First-principles data

With DFT (r2SCAN), we obtain for NiPtCuSn (space group F-43m) a mean Bader basin volume (Ni) of 12.3 Å³, a mean Bader basin volume (Pt) of 19.2 Å³, a mean Bader basin volume (Cu) of 11.3 Å³ and a mean Bader basin volume (Sn) of 14.9 Å³.
Calculations on ScAuAl (space group P-62m) with DFT (r2SCAN) yield a mean Bader basin volume (Sc) of 11.3 Å³, a mean Bader basin volume (Au) of 33.5 Å³ and a mean Bader basin volume (Al) of 10.6 Å³.
With DFT (r2SCAN), we obtain for Ti10CoSnSb4 (space group I422) a mean Bader basin volume (Ti) of 12.7 Å³, a mean Bader basin volume (Co) of 19.3 Å³, a mean Bader basin volume (Sn) of 25.2 Å³ and a mean Bader basin volume (Sb) of 28.6 Å³.
Calculations on NaInBr3 (space group R3) with r²SCAN+rVV10 yield a mean Bader basin volume (Na) of 9.7 Å³, a mean Bader basin volume (In) of 23.1 Å³ and a mean Bader basin volume (Br) of 40.5 Å³.
Calculations on SrCu2ZnGa (space group Imm2) with DFT (r2SCAN) yield a mean Bader basin volume (Sr) of 18.6 Å³, a mean Bader basin volume (Cu) of 18.1 Å³, a mean Bader basin volume (Zn) of 19.2 Å³ and a mean Bader basin volume (Ga) of 19.8 Å³.
Calculations on CsSrCuI4 (space group P21/m) with r²SCAN+rVV10 yield a mean Bader basin volume (Cs) of 40.6 Å³, a mean Bader basin volume (Sr) of 20.9 Å³, a mean Bader basin volume (Cu) of 15.9 Å³ and a mean Bader basin volume (I) of 49.6 Å³.
With DFT (r2SCAN), we obtain for Zr3Cu2Zn7 (space group R-3m) a mean Bader basin volume (Zr) of 16.5 Å³, a mean Bader basin volume (Cu) of 14.6 Å³ and a mean Bader basin volume (Zn) of 15.4 Å³.
Calculations on MgMnScS4 (space group C2/c) with DFT (r2SCAN) yield a mean Bader basin volume (Mg) of 6.5 Å³, a mean Bader basin volume (Mn) of 10.4 Å³, a mean Bader basin volume (Sc) of 10.0 Å³ and a mean Bader basin volume (S) of 29.4 Å³.
With DFT (r2SCAN), we obtain for FeRu5Ga4 (space group P4/mmm) a mean Bader basin volume (Fe) of 10.0 Å³, a mean Bader basin volume (Ru) of 16.1 Å³ and a mean Bader basin volume (Ga) of 10.8 Å³.
With r²SCAN+U, we obtain for Cs2CoTeO6 (space group C2/m) a mean Bader basin volume (Cs) of 35.8 Å³, a mean Bader basin volume (Co) of 7.1 Å³, a mean Bader basin volume (Te) of 9.2 Å³ and a mean Bader basin volume (O) of 16.0 Å³.
With DFT (r2SCAN), we obtain for Ti2Pt2GaSb (space group I-42d) a mean Bader basin volume (Ti) of 10.8 Å³, a mean Bader basin volume (Pt) of 25.9 Å³, a mean Bader basin volume (Ga) of 16.0 Å³ and a mean Bader basin volume (Sb) of 23.2 Å³.
With DFT (r2SCAN), we obtain for HgZnO2 (space group I-42d) a mean Bader basin volume (Hg) of 20.5 Å³, a mean Bader basin volume (Zn) of 10.6 Å³ and a mean Bader basin volume (O) of 13.2 Å³.
With DFT (r2SCAN), we obtain for Cs2KPdF6 (space group I4/mmm) a mean Bader basin volume (Cs) of 34.4 Å³, a mean Bader basin volume (K) of 17.7 Å³, a mean Bader basin volume (Pd) of 12.1 Å³ and a mean Bader basin volume (F) of 15.4 Å³.
Calculations on Cu4Zr7S16 (space group R3m) with DFT (r2SCAN) yield a mean Bader basin volume (Cu) of 13.9 Å³, a mean Bader basin volume (Zr) of 12.4 Å³ and a mean Bader basin volume (S) of 26.7 Å³.
Calculations on Ti9Ni2Ru18B8 (space group P4/mbm) with DFT (r2SCAN) yield a mean Bader basin volume (Ti) of 9.2 Å³, a mean Bader basin volume (Ni) of 10.9 Å³, a mean Bader basin volume (Ru) of 16.2 Å³ and a mean Bader basin volume (B) of 7.3 Å³.
With DFT (r2SCAN), we obtain for ZnGeP (space group C2/m) a mean Bader basin volume (Zn) of 15.4 Å³, a mean Bader basin volume (Ge) of 21.0 Å³ and a mean Bader basin volume (P) of 22.1 Å³.
Calculations on Ca2CoNi3Ge4 (space group P-4m2) with DFT (r2SCAN) yield a mean Bader basin volume (Ca) of 12.9 Å³, a mean Bader basin volume (Co) of 14.5 Å³, a mean Bader basin volume (Ni) of 15.3 Å³ and a mean Bader basin volume (Ge) of 18.7 Å³.
With DFT (r2SCAN), we obtain for Mg2VNi3Bi3 (space group Cc) a mean Bader basin volume (Mg) of 6.3 Å³, a mean Bader basin volume (V) of 12.9 Å³, a mean Bader basin volume (Ni) of 18.1 Å³ and a mean Bader basin volume (Bi) of 30.7 Å³.
Calculations on NiIr2O6 (space group P42/mnm) with r²SCAN+U yield a mean Bader basin volume (Ni) of 8.1 Å³, a mean Bader basin volume (Ir) of 11.4 Å³ and a mean Bader basin volume (O) of 10.4 Å³.
With r²SCAN+U+rVV10, we obtain for Sr2CrCl6 (space group P21/c) a mean Bader basin volume (Sr) of 18.2 Å³, a mean Bader basin volume (Cr) of 11.2 Å³ and a mean Bader basin volume (Cl) of 29.4 Å³.
Calculations on Na3Ba3Bi2As (space group P-62m) with r²SCAN+rVV10 yield a mean Bader basin volume (Na) of 11.5 Å³, a mean Bader basin volume (Ba) of 32.4 Å³, a mean Bader basin volume (Bi) of 60.7 Å³ and a mean Bader basin volume (As) of 57.7 Å³.
Calculations on Ag5CoF8 (space group I-4) with r²SCAN+U yield a mean Bader basin volume (Ag) of 16.3 Å³, a mean Bader basin volume (Co) of 9.4 Å³ and a mean Bader basin volume (F) of 11.5 Å³.
Calculations on YAgW2O8 (space group P2/c) with DFT (r2SCAN) yield a mean Bader basin volume (Ag) of 16.8 Å³, a mean Bader basin volume (Y) of 12.3 Å³, a mean Bader basin volume (W) of 9.2 Å³ and a mean Bader basin volume (O) of 13.2 Å³.
Calculations on HfNiP2 (space group P4/nmm) with DFT (r2SCAN) yield a mean Bader basin volume (Hf) of 12.4 Å³, a mean Bader basin volume (Ni) of 10.4 Å³ and a mean Bader basin volume (P) of 16.9 Å³.
Calculations on Sr3Ga8 (space group Immm) with DFT (r2SCAN) yield a mean Bader basin volume (Sr) of 20.0 Å³ and a mean Bader basin volume (Ga) of 24.6 Å³.
Calculations on HfTi2Ni2Pd2As4 (space group Pm) with DFT (r2SCAN) yield a mean Bader basin volume (Hf) of 13.4 Å³, a mean Bader basin volume (Ti) of 10.5 Å³, a mean Bader basin volume (Ni) of 13.1 Å³, a mean Bader basin volume (Pd) of 17.4 Å³ and a mean Bader basin volume (As) of 20.2 Å³.
Calculations on Ti6Fe5Ga (space group Immm) with DFT (r2SCAN) yield a mean Bader basin volume (Ti) of 10.4 Å³, a mean Bader basin volume (Fe) of 17.2 Å³ and a mean Bader basin volume (Ga) of 18.5 Å³.
Calculations on Pd6Ag5Bi (space group Immm) with DFT (r2SCAN) yield a mean Bader basin volume (Pd) of 16.9 Å³, a mean Bader basin volume (Ag) of 16.1 Å³ and a mean Bader basin volume (Bi) of 18.5 Å³.
Calculations on NaInGeSe4 (space group I-4) with r²SCAN+rVV10 yield a mean Bader basin volume (Na) of 10.5 Å³, a mean Bader basin volume (In) of 21.0 Å³, a mean Bader basin volume (Ge) of 15.2 Å³ and a mean Bader basin volume (Se) of 36.5 Å³.
Calculations on ReIr3 (space group P63/mmc) with DFT (r2SCAN) yield a mean Bader basin volume (Re) of 12.9 Å³ and a mean Bader basin volume (Ir) of 14.7 Å³.
Calculations on Na3Cr2PaSe6 (space group C2/m) with DFT (r2SCAN) yield a mean Bader basin volume (Na) of 9.5 Å³, a mean Bader basin volume (Cr) of 12.2 Å³, a mean Bader basin volume (Pa) of 20.1 Å³ and a mean Bader basin volume (Se) of 33.8 Å³.
With DFT (r2SCAN), we obtain for LaCu (space group Pm-3m) a mean Bader basin volume (La) of 24.1 Å³ and a mean Bader basin volume (Cu) of 24.5 Å³.